{"compound": "acetic acid adsorbed on bare diamond(100), with symmetric dimers (2×1)", "system": "coverage 0.99 per nm², intact", "method": "r²SCAN+rVV10", "remark": "a lower magnetic state wasn't used; at best metastable, as a reacted form is lower in r2SCAN+rVV10", "shortest bond from adsorbate C to surface C [angstrom]": 1.58, "shortest bond from adsorbate O to surface C [angstrom]": 1.43, "largest C-O bond length change upon adsorption [angstrom]": 0.287, "largest change in carbon-carbon bond length on adsorption [angstrom]": 0.012, "largest O-H bond length change upon adsorption [angstrom]": 0.003}